r²SCAN predicts that the Σ77 (645)[11-2] symmetric tilt grain boundary in bcc Mo has a minimum Mo-Mo internuclear distance of 2.40 Å.
harmonic transition-state theory on r²SCAN+rVV10//rev-vdW-DF2 gives the reaction Ru(OH)* → RuO* + H* on Al-terminated RuAl(100) (remark: the same calculation in rev-vdW-DF2 missed its lab check on barriers) a log10 of the forward rate coefficient in s⁻¹ at 200 °C of 2.7, a log10 of the forward rate coefficient in s⁻¹ at 300 °C of 4.2, a log10 of the forward rate coefficient in s⁻¹ at 400 °C of 5.3 and a log10(k_rev/s⁻¹) at 300 °C, per site at unit coverages of 5.6.
harmonic transition-state theory on optB88-vdW//rev-vdW-DF2 gives CH₃CHCH₂* → CH₃CCH₂* + H* on the Si-terminated tetragonal WSi₂(112) surface (remark: the same calculation in rev-vdW-DF2 missed its lab check on barriers) a log10 of the forward rate coefficient in s⁻¹ at 200 °C of 0.6, a log10 of the forward rate coefficient in s⁻¹ at 300 °C of 2.8, a log10 of the forward rate coefficient in s⁻¹ at 400 °C of 4.4, a log10(k_rev/s⁻¹) at 300 °C, per site at unit coverages of 0.3 and a log10 of the reactive sticking probability at 300 °C of -4.0.
HISS + transition-state theory with r²SCAN prefactors gives an O vacancy in amorphous InGaZnO4 of low density (5.53 g/cm³) (mean over samples) (remark: a learned potential made the glass; not checked against measurements) an Arrhenius Ea of defect diffusivity D, charge +2, 100–400 °C of 1.62 eV.